## fourth intermediate in the aqueous cleavage of the Si-N bond of Si(OSiH3)2(NH2)-NHSiH3 (a cluster model of silicon oxynitride) by water (helped by NH3), 3 further explicit waters, etchant at 1 mol/L, associative path; at this point: adduct
B3LYP-D4/C-PCM results
Si-N distance (bond to the leaving group): 1.995 Å

## the first transition state in the aqueous cleavage of the Si-N bond of Si(NHSiH3)(NH2)2-NHSiH3 (a cluster model of silicon nitride) by H2PO4⁻, 3 further explicit waters, etchant at 1 mol/L, associative path; at this point: Si-O forms
B3LYP-D4/C-PCM results
Si-N distance (bond to the leaving group): 1.744 Å
magnitude of the imaginary frequency: 76 cm-1
Si-O distance (forming bond): 2.377 Å
angle between the forming bond and the bond to the leaving group: 179 degrees

## the first transition state in the aqueous cleavage of the Si-N bond of Si(OH)3-N(CH3)SiH3 (a cluster model of SiCN) by HF with H3O⁺, 3 further explicit waters, etchant at 1 mol/L, its parts already together, associative path; at this point: Si-F forms and H transfer
B3LYP-D4/C-PCM results
Si-N distance (bond to the leaving group): 1.882 Å
magnitude of the imaginary frequency: 204 cm-1
Si-F distance (forming bond): 2.340 Å
angle between the forming bond and the bond to the leaving group: 172 degrees

## the second transition state in the aqueous cleavage of the Si-N bond of Si(OH)3-N(CH3)SiH3 (a cluster model of SiCN) by acid hydrolysis with H3O⁺, 3 further explicit waters, etchant at 1 mol/L, associative path; at this point: Si-N breaks and H transfer
B3LYP-D4/C-PCM results
Si-N distance (bond to the leaving group): 2.579 Å
magnitude of the imaginary frequency: 62 cm-1